Computed values

Within DFT (r2SCAN), the (101̄4) face of calcium zirconium trioxide (CaZrO₃) (R3c) is found to have a surface energy of 1.47 J/m2.

NiFeMn₂Ge₂ (210) (P2₁/m) (slab: large) was studied in RPBE, where its adsorption energy of C by RPBE equals 2.11 eV, its adsorption energy of O by RPBE equals -0.30 eV and its adsorption energy of C less that of O by RPBE equals 2.41 eV.

GaZn₃O₄ (111) (I4̄2m) was studied in DFT (r2SCAN), where its surface energy equals 0.66 J/m2.

Al₂Co (Fd3̄m) was studied in DFT (r2SCAN), where its energy of formation equals -0.39 eV/atom.

Hf₁₈MgN₁₂S₁₅ (Cm) was studied in DFT (r2SCAN) (remark: the magnetic order is undecided), where its net moment equals 0.04 μB/atom.

FeMn₂H₆ (Fm3̄m) was studied in DFT (r2SCAN), where its largest atomic moment equals 3.96 μB, its magnetisation equals 0.00 T and its lead of parallel spins over the best other order equals -181 meV per magnetic atom.

pyrite-type silicon(IV) oxide was studied in DFT (r2SCAN), where its shear modulus equals 243 GPa and its Young's modulus equals 592 GPa. As measured, SiO2 (amorphous, fused quartz) has a shear modulus of 31.2 GPa (298 K) and a Young's modulus of 73 GPa.

ZrGeSi (010) (Cmcm) (slab: large) was studied in learned potential, on a structure that it relaxed and DFT didn't, where its adsorption energy of H by a learned potential, on a structure that it relaxed and DFT didn't equals 0.14 eV, its adsorption energy of S by a learned potential, on a structure that it relaxed and DFT didn't equals -1.29 eV and its adsorption energy of H less that of S by a learned potential, on a structure that it relaxed and DFT didn't equals 1.44 eV.

Within r²SCAN+rVV10, Ge₂SiO₆ (C2/m) is found to have an electrons' distance to the next band at their edge of 2.20 eV, a holes' least distance to the next band, among the states near their edge of 0.11 eV, a hole mass in the lightest direction of 1.34 mₑ, a hole mass in the heaviest direction of 22.49 mₑ, a distance from the holes' edge to the other spin's of 0.00 eV and a holes' distance to the next band at their edge of 0.38 eV.

Ac₂NTe (P4/nmm) was studied in DFT (r2SCAN), where its energy above competing phases equals 47 meV/atom and its states at Fermi level equals 0.48 per eV per atom.

Be₅Ag₈Li₂Ge₄SiS₂₀ (C2) was studied in hybrid DFT (HSE06), where its volume equals 19.4 Å³/atom.

Ti₅RbN₆ (P3̄m1) was studied in DFT (r2SCAN), where its density equals 5.22 g/cm³, its energy above competing phases equals 39 meV/atom, its cohesive energy equals 6.04 eV/atom and its states at Fermi level equals 0.30 per eV per atom.

Within DFT (r2SCAN), CsPt2Cd3 (P6/mmm) is found to have a shear modulus of 19 GPa and a Young's modulus of 51 GPa.

Within r²SCAN+rVV10, against HSE06's band edges, a substitutional Te impurity at the I site in Rb₂AsI₅ (I4mm) is found to have a defect's deepest level, from the nearer band edge of 1.29 eV, a defect's donor level, below the conduction-band bottom of 1.32 eV, a defect's acceptor level, above the valence-band top of 1.39 eV and a defect's classical barrier to capture of 0.44 eV.

PbBaTe₂ (100) (Fd3̄m) was studied in DFT (r2SCAN), where its surface energy equals 0.23 J/m2.

SnRh₂Te (100) (P2₁) was studied in DFT (r2SCAN) (remark: on (100), with the saddle 0.13 eV below the gas), where its barrier to splitting gaseous H2 in r2SCAN equals 0 eV.